Calculated properties

gaseous Cu(iPr-amd), 10 Pa in 100 Pa of N2, iPr-amd: N,N'-diisopropylacetamidinate / unimolecular rate theory on CCSD(T)//PBE0-D3(BJ) (remark: the same calculation in ωB97M-V missed its lab check on main-group rates; the vapour is mostly oligomers, which may decompose faster; faster routes may be missing) / log10 of the total one-step unimolecular decomposition rate by way of monomers in s⁻¹ (400 °C): -1.0
Ge at the coincidence interface of Ru(0001) with Ti-terminated TiN(111), one solute atom per 1.01 nm², matched at 16:13 surface cells, rotated by 13.9°, TiN strained by 0.3% and 0.3% / GGA-PBEsol (remark: the same calculation in r2SCAN missed its lab check; an idealized interface, with no sites tried inside the TiN; the conductor would break within itself first) / Rice-Wang ΔW_sep per solute, solute retained on the cleaved Ru surface (< 0 embrittling): -0.95 eV
a-Ga-Zn-O (cation ratio Ga:Zn = 1:5), Zn atom (bonded to 4 O; 3.37 Å from the defect) at an O vacancy (charge 0; the missing O was bonded to 2 Ga and 1 Zn; nearest metals Ga at 1.6 Å, Ga at 1.8 Å, Zn at 2.5 Å, Zn at 3.0 Å and Zn at 3.4 Å) / LAK on r2SCAN geometries (remark: such values missed their lab check; a learned potential made the glass) / ⁶⁷Zn quadrupolar coupling constant C_Q: 21.6 MHz
hydroxylated (001) surface of monoclinic HfO2 with 7.6 bridging OH groups per nm², band of the antisymmetric Hf-O stretch of OH bonded to two Hf (3 modes per cell) at the reacting site before the step O-H* + (O)2HfCl2* → (O)3HfCl* + HCl (earlier: HfCl4 binds at O-H and loses Cl as HCl, then the grafted group loses Cl as HCl to another O-H; one surface proton had also moved), 1.1 nm² cell / rev-vdW-DF2 / mean internuclear distance r of the bonds taking part in the stretch: 2.151 Å
Al(CH3)3Cl* → Al(CH3)3* + Cl* on Al/Cu-terminated θ-CuAl2(101) / rev-vdW-DF2 (remark: this method missed its lab check; only an estimate, as no saddle converged) / intrinsic activation energy of the surface step, from the adsorbed reactant: 0.16 eV
Pt2Si (I4/mmm), free-standing 0.2 nm thick (112) film, 1 atomic layer, 300 K, current along [1-10] / PBEsol on rescaled r2SCAN geometries (remark: not checked against measurements) / width-normalized ballistic conductance at ΔEF = -0.2 eV: 5.11 G₀/nm / width-normalized ballistic conductance at ΔEF = -0.1 eV: 3.85 G₀/nm / width-normalized ballistic conductance at ΔEF = +0.1 eV: 3.11 G₀/nm / width-normalized ballistic conductance at ΔEF = +0.2 eV: 3.32 G₀/nm
a-In-Ga-O (cation ratio In:Ga = 1:5), O atom (bonded to 2 In and 2 Ga; 2.96 Å from the defect) at interstitial H (charge +1; as a hydroxyl; nearest metals Ga at 2.3 Å, In at 2.6 Å, Ga at 2.7 Å, In at 2.9 Å and In at 2.9 Å) / r²SCAN (remark: such values missed their lab check; a learned potential made the glass) / ¹⁷O NMR quadrupolar coupling parameter C_Q: -4.36 MHz / quadrupole asymmetry parameter η: 0.18
α-Al2O3 (R-3c), Ca on Al's site next to a vacancy of O, charge +2, spin 1/2, about C1 symmetry, nucleus: O with 3 Al at 1.89 to 2.02 Å and 1 Ca at 2.78 Å, with the most spin / r2SCAN on HSE06 geometries / electric quadrupole interaction constant eQV_zz/h of O-17: -11.0 MHz / N↑ − N↓ in the atom's Voronoi cell: 0.683 electrons